Computed values

NbWC2 [P4/mmm]
functional: LDA
remark: doubtful: it includes the strain energy of another functional's geometry
energy of mixing from NbC and WC in the Fm-3m structure: -15.13 meV/atom